Q: What does DFT (PBEsol) give for tetragonal W8Pt (I4/mmm)?
A: The lowest optical phonon at the zone centre (negative if imaginary) is 58.35 cm⁻¹.

Q: What does r2SCAN meta-GGA give for tetragonal TiRh4Al5 (P4/mmm) (biaxially strained by -2.25% in the (001) plane, cell otherwise fixed)?
A: The density of states within about 0.2 eV of the Fermi level is 0.305 states/eV per atom, the energy relative to the unstrained cell is 20.68 meV/atom and the mean in-plane stress, positive in tension is -10.88 GPa.

Q: What does r2SCAN meta-GGA give for Zr2HgAl (Cmmm)?
A: The formation energy is -0.36 eV per atom.

Task: estimate the vdW-DF-cx result for 6R-TaS2.
Answer: density of states within about 0.2 eV of the Fermi level 0.575 states/eV per atom